Task: estimate the PBE+D3(BJ) result for Ag5Cl4Br in I4/mmm.
Answer: electron effective mass m* 0.25 m_0

Task: estimate the DFT (PBE) result for PbSrRu2O6 in Fm-3m (remark: doubtful: the run may have ended in a false, metastable or unconverged electronic or spin state).
Answer: density of states within about 0.2 eV of the Fermi energy 1.071 states/eV per atom and largest atomic spin magnetic moment 0.000 μ_B

Q: What does vdW-DF give for MnSe in R-3m (+2% biaxial strain in the (0001) plane)?
A: The largest atomic spin magnetic moment is 4.383 μ_B.

Task: estimate the SCAN result for Ba2NbTiO6 in P4/mmm ((110)-plane biaxial strain: +2%, cell clamped out of plane).
Answer: density of states within about 0.2 eV of the Fermi energy 0.219 states/eV per atom

Task: estimate the DFT (PBE) result for a sheet of AlN (-0.8% uniaxial strain along a shortest lattice vector).
Answer: electron affinity (EA) 2.4 eV

Q: What does PBEsol+D3 give for Zn2SeTe in P3m1?
A: The K0 is 61 GPa.

Task: estimate the DFT-LDA result for CoNiGe2 in Pmc21 (lattice fixed to that of PdNiGe2).
Answer: density of states within about 0.2 eV of the Fermi energy 0.444 states/eV per atom

Q: What does WC give for MnTe in P63/mmc (+2% (11-20) biaxial strain)?
A: The net spin moment is 0.0 μB/atom.